Simulation summary

Q: What does TASK give for Si on Ga's site with added H near the interface of Si3N4 on the polar faces of Al0.25Ga0.75N (3.2 Å into Al₀.₂₅Ga₀.₇₅N from its metal-face (0001) plane, which forms interface 1 with Si₃N₄) (remark: one site in one model; shallow levels aren't counted; the passivant doesn't stay bonded at the defect)?
A: The equilibrium charge state with EF = E_VBM of Al₀.₂₅Ga₀.₇₅N is 2 e and the equilibrium charge state with EF at the conduction band edge of Al₀.₂₅Ga₀.₇₅N is 0.00 e.

Task: estimate the HSE06 result for N substituting for O near the interface of Al₂O₃ on Al₀.₂₅Ga₀.₇₅N(0001) (a-Al₂O₃ on Ga-face Al₀.₂₅Ga₀.₇₅N(0001), interface 1, 1.0 Å into the a-Al₂O₃, 2 Al + 1 Ga neighbours) (remark: one site in one model; shallow levels aren't counted; a nearby site is lower; a lower state of another sort isn't counted; includes a wider rearrangement of the stack; a more oxidized form may be more stable).
Answer: equilibrium charge state with EF = E_VBM of Al₀.₂₅Ga₀.₇₅N 4 e and equilibrium charge state with EF at the conduction band edge of Al₀.₂₅Ga₀.₇₅N -1 e

Q: What does r²SCAN give for N3≡Ga• + NH₂ near the polar-face SiO₂/Al₀.₂₅Ga₀.₇₅N interface (0.6 Å into Al₀.₂₅Ga₀.₇₅N from its metal-face (0001) plane, which forms interface 1 with SiO₂) (remark: one site in one model; shallow levels aren't counted; a lower structure may be missing; the passivant also bonds to other atoms; its depth differs with its charge)?
A: The equilibrium charge state with EF = E_VBM of Al₀.₂₅Ga₀.₇₅N is 2 e and the equilibrium charge state with EF at the conduction band edge of Al₀.₂₅Ga₀.₇₅N is 0.00 e.